Calculated properties

Task: estimate the DFT code (r2SCAN) result for 10^18.4 cm⁻³ Al-doped 4H-SiC from growth at 1600 °C and anion share 1 (remark: an upper limit).
Answer: compensating charge density (log10 of the value in cm⁻³) 12

Q: What does HSE (25% exact exchange in Si, 33% in Ge) defect energies with mass action give for Si, doped with 10^19.3 cm⁻³ Ga, grown at 950 °C (remark: an upper limit)?
A: The compensating charge density (log10 of the value in cm⁻³) is 12.

Q: What does VASP (PBEsol) give for ZnTe, doped with 10^17.5 cm⁻³ Sb and 10^17.5 cm⁻³ S, grown at 700 °C with anion share 0.5 (remark: an upper limit)?
A: The compensating charge density (log10 of the value in cm⁻³) is 12.

Q: What does our DFT code (r2SCAN) give for WS$_{2}$ doped to 10^20.7 cm⁻³ with niobium and grown at 800 °C with the anion chemical potential a fraction 0.9 of the way from the anion-poor to the anion-rich limit (remark: an upper limit)?
A: The compensating charge density (log10 of the value in cm⁻³) is 12.

Q: What does our DFT code (r2SCAN) give for GeO$_{2}$ doped to 10^15 cm⁻³ with aluminum and grown at 1050 °C with the anion chemical potential a fraction 1 of the way from the anion-poor to the anion-rich limit (remark: an upper limit)?
A: The compensating charge density (log10 of the value in cm⁻³) is 12.

Task: estimate the HSE (25% exact exchange in Si, 33% in Ge) defect energies with mass action result for Ge, doped with 10^20 cm⁻³ Ga, grown at 850 °C (remark: an upper limit).
Answer: compensating charge density (log10 of the value in cm⁻³) 12

Task: estimate the DFT code (r2SCAN) result for MoS$_{2}$–WS$_{2}$ alloy (15% WS$_{2}$) doped with P to 10^17.85 cm⁻³ and grown at 650 °C at anion share 0.62 (remark: an upper limit).
Answer: compensating charge density (log10 of the value in cm⁻³) 12

Q: What does our DFT code (r2SCAN) give for GaSb, doped with 10^19.51 cm⁻³ Zn, grown at 400 °C with anion share 0.65 and 10^−1 bar of hydrogen, annealed at 400 °C (remark: an upper limit)?
A: The compensating charge density (log10 of the value in cm⁻³) is 12.

Q: What does VASP (PBEsol) give for MoS2, doped with 10^19.4 cm⁻³ Nb, grown at 800 °C with anion share 0.7 (remark: an upper limit)?
A: The compensating charge density (log10 of the value in cm⁻³) is 12.

Task: estimate the DFT code (r2SCAN) result for SnSe, doped with 10^18.25 cm⁻³ Na, grown at 320 °C with anion share 1 (remark: an upper limit).
Answer: compensating charge density (log10 of the value in cm⁻³) 12

Task: estimate the DFT code (r2SCAN) result for GaAs doped to 10^18.94 cm⁻³ with zinc and grown at 600 °C with the anion chemical potential a fraction 0.55 of the way from the anion-poor to the anion-rich limit (remark: an upper limit).
Answer: compensating charge density (log10 of the value in cm⁻³) 12

Task: estimate the HSE06 defect energies in mass-action equilibrium result for Cu2O, doped with 10^15 cm⁻³ Na, grown at 520 °C with anion share 1 and 10^0 bar of hydrogen, annealed at 500 °C (remark: hydrogen from H2 or its compound with the anion, whichever gives it the lower chemical potential; an upper limit).
Answer: compensating charge density (log10 of the value in cm⁻³) 12

Task: estimate the VASP (PBEsol with hybrid band edges) result for B-doped Si with a doping level of 10^18 cm⁻³ and a growth temperature of 650 °C (remark: an upper limit).
Answer: compensating charge density (log10 of the value in cm⁻³) 12

Task: estimate the VASP (PBEsol with hybrid band edges) result for BAs doped to 10^18.75 cm⁻³ with beryllium and grown at 900 °C with the anion chemical potential a fraction 1 of the way from the anion-poor to the anion-rich limit (remark: an upper limit).
Answer: compensating charge density (log10 of the value in cm⁻³) 12

Task: estimate the HSE (25% exact exchange in Si, 33% in Ge) defect energies with mass action result for GeSi alloy (Si fraction: 46%, dopant: Ga, doping level: 10^19.6/cm³, growth temperature: 750 °C) (remark: an upper limit).
Answer: compensating charge density (log10 of the value in cm⁻³) 12

Q: What does our DFT code (r2SCAN) give for GaAs doped to 10^16.4 cm⁻³ with germanium, grown at 550 °C in 10^−3.5 bar of hydrogen with the anion chemical potential a fraction 0 of the way from the anion-poor to the anion-rich limit, and subsequently annealed at 350 °C (remark: an upper limit)?
A: The compensating charge density (log10 of the value in cm⁻³) is 12.